Calculated properties

Crystal	Symmetry	Case	Functional	Remark	Result
Mg2ZrO4	Imma	neutral Zr vacancy, 28-atom cell	LDA	-	net spin moment of the cell 4 μB; largest spin moment on one atom 0.633 μB
hexagonal ZnTe	P6_3mc	point defect Bi_Te, substitution level 1/18	PBE0	doubtful	net spin moment of the cell 1 μB
BaFe2TiO6	R3	Sb substituting for Ti, 1 in 4	GGA-PBE	doubtful	net spin moment of the cell 0.192 μB; largest spin moment on one atom 3.691 μB
ordered Ge0.75Si0.25O2	P2	point defect Bi_Ge (site 1 of 3), substitution level 1/6	mBJ	doubtful	net spin moment of the cell 0.992 μB
ZrNCl	-	point defect S_Cl in a sheet, substitution level 1/8	GGA-PBE	doubtful: the moment doesn't fit the electron count, so bands are partly filled on this k-mesh	net spin moment of the cell 0.778 μB; largest spin moment on one atom 0.364 μB
cubic CaF2	-	neutral point defect V_F, 24-atom supercell	revPBE	-	net spin moment of the cell 1 μB; largest spin moment on one atom 0.149 μB
VO2	Pnma	neutral point defect Vac_O (2-fold site), 24-atom supercell	GGA-PBEsol	doubtful: the moment doesn't fit the electron count, so bands are partly filled on this k-mesh	net spin moment of the cell 9.777 μB; largest spin moment on one atom 1.655 μB
Hf2ZrSe6	P-3m1	neutral point defect V_Se (site 3 of 3), 36-atom supercell	PBE+D3(BJ)	doubtful: the moment doesn't fit the electron count, so bands are partly filled on this k-mesh	net spin moment of the cell 1.642 μB; largest spin moment on one atom 0.190 μB
ordered Mg0.5Hg0.25Zn0.25O	Amm2	neutral point defect V_Zn, 32-atom supercell	WC	-	net spin moment of the cell 2 μB; largest spin moment on one atom 0.341 μB
ordered PbZr0.5Ti0.5O3	P4mm	vanadium dopant on a Ti site, substitution level 1/4	r²SCAN	-	net spin moment of the cell 1 μB; largest spin moment on one atom 0.698 μB
TaNbO5	Pm	neutral point defect V_Nb, 28-atom supercell	vdW-DF-C09	doubtful: the moment doesn't fit the electron count, so bands are partly filled on this k-mesh	net spin moment of the cell 0.555 μB; largest spin moment on one atom 0.298 μB
BaBe3O4	P-62c	point defect Cl_O (5-fold site), substitution level 1/32	r²SCAN	-	net spin moment of the cell 1 μB; largest spin moment on one atom 0.036 μB
orthorhombic perovskite BaTiO3	-	neutral point defect V_Ti, biaxial ε_∥ = -2.4% on (001), 30 atoms/cell	GGA-PBE	doubtful	net spin moment of the cell 3.969 μB; largest spin moment on one atom 0.468 μB
antifluorite K2S	-	neutral point defect Li_i, 24-atom supercell	TPSS	doubtful	net spin moment of the cell 0.421 μB; largest spin moment on one atom 0.006 μB
ordered Hf0.75Zr0.25S1.25Se0.75	Cm	neutral point defect V_Se (site 1 of 3), 24-atom supercell	PBE+D3(BJ)	doubtful: the moment doesn't fit the electron count, so bands are partly filled on this k-mesh	net spin moment of the cell 1.435 μB; largest spin moment on one atom 0.129 μB
CuAu-ordered GaP0.5As0.5	-	neutral point defect P_i, 32-atom supercell	GGA-PBE	-	net spin moment of the cell 0.938 μB; largest spin moment on one atom 0.287 μB
ordered Hf0.5Zr0.25Ti0.25O2	Pmm2	neutral point defect V_Hf (site 1 of 2), 24-atom supercell	GGA-PBE	doubtful: the moment doesn't fit the electron count, so bands are partly filled on this k-mesh	net spin moment of the cell 3.372 μB; largest spin moment on one atom 0.555 μB
mullite-type Bi2Al4O9	-	point defect N_O (site 4 of 4), substitution level 1/18	PBEsol+D3(BJ)	-	net spin moment of the cell 1 μB; largest spin moment on one atom 0.848 μB
ordered In0.75Ga0.25Se0.5S0.5	Pm	point defect Cd_Ga, substitution level 1/4	PBE+D3(BJ)	-	net spin moment of the cell 0.992 μB; largest spin moment on one atom 0.128 μB
TaSbV2O10	P4	neutral point defect Vac_V, 28-atom supercell	GGA-PBEsol	-	net spin moment of the cell 5 μB; largest spin moment on one atom 1.081 μB
ferroelectric LiNbO3	R3c	Ti substituting for Nb, 1 in 8	PBEsol+U	-	net spin moment of the cell 1 μB; largest spin moment on one atom 0.168 μB
Li2SnWO6	R3	neutral point defect V_W, 40-atom supercell	GGA-PBEsol	doubtful	net spin moment of the cell 6.001 μB
HgZn3S4	P-4m2	neutral Hg vacancy, under +1.2% of biaxial strain in the (001) plane (on the ordered crystal's own axes), 32-atom cell	HSE06	doubtful	net spin moment of the cell 0.250 μB; largest spin moment on one atom 0.143 μB
CdZn2O3	R3	point defect P_O (site 2 of 4), substitution level 1/12	r²SCAN	-	net spin moment of the cell 1 μB; largest spin moment on one atom 0.270 μB